First-principles data

- diffusion of the W vacancy along the (211) twin boundary in C11b WSi2: GGA-PBEsol (remark: not checked against measurements; may depend on the cell's width) E_segr vs the same defect in bulk WSi2 (<0 = bound) -0.37 eV